Calculated properties

We ran DFT-LDA on RbKCdO$_{2}$ (I4mm, tetragonal) (remark: doubtful: it includes the strain energy of another functional's geometry) and found that its formation energy per atom is -1.27 eV/atom.
We ran SevenNet-l3i5 (machine-learned potential) on Ti$_{6}$W$_{3}$Ni$_{2}$Pd (Immm, orthorhombic) and found that its formation energy per atom is -0.30 eV/atom.
When PdCu$_{2}$Ga (P4/mmm, tetragonal) is calculated with MACE-MPA-0 (machine-learned potential), the formation energy per atom is -0.30 eV/atom.
When Hg$_{5}$S$_{2}$SeTe$_{2}$ (R3m, rhombohedral) is calculated with HSE06 hybrid DFT, the formation energy per atom is -0.24 eV/atom.
We ran HSE06 hybrid DFT on FeGa (Cmcm, orthorhombic) (remark: not the ground state) and found that its formation energy per atom is 0.01 eV/atom.
When ZrTaAu8 (Cmmm) is calculated with DFT (PBEsol), the formation energy per atom is -0.17 eV/atom.
When Y2NiIn (P4/mmm) is calculated with MACE-MPA-0 (machine-learned potential), the formation energy per atom is -0.44 eV/atom.
When Ga3PAsSb (Imm2) is calculated with r2SCAN meta-GGA, the formation energy per atom is -0.35 eV/atom.
When CsK$_{3}$Au$_{2}$Bi$_{2}$ (Pm, monoclinic) is calculated with HSE06 hybrid DFT, the formation energy per atom is -0.47 eV/atom.
When Ta$_{3}$NbMo$_{2}$ (P4/mmm, tetragonal) is calculated with SCAN, the formation energy per atom is -0.14 eV/atom.
We ran r2SCAN meta-GGA on KCaI$_{3}$ (Cmcm, orthorhombic) and found that its formation energy per atom is -1.95 eV/atom.
We ran DFT (PBEsol) on Sr2Cu2CdO2Se2 (I4/mmm) and found that its formation energy per atom is -1.32 eV/atom.
We ran HSE06 hybrid DFT on RhIr7 (Fm-3m) and found that its formation energy per atom is 0.00 eV/atom.
When Zn$_{7}$Se$_{2}$Te$_{5}$ (R3m, rhombohedral) is calculated with N12, the formation energy per atom is -0.45 eV/atom.
When Ca$_{2}$RuPt$_{3}$ (R$\bar{3}$m, rhombohedral) is calculated with PET-OMat-S (machine-learned potential), the formation energy per atom is -0.67 eV/atom.
When GaBiSe (P2$_{1}$/m, monoclinic) is calculated with rVV10, the formation energy per atom is -0.28 eV/atom.